Li4PtRhO6 (space group #5) by r2SCAN => net moment 0.00 μB per atom
Fe2TiO5 (space group Cmcm) by r2SCAN+U => electron mass (along a) 7.0 m_e, electron mass (along c) 15 m_e, electron mass (along b) 18 m_e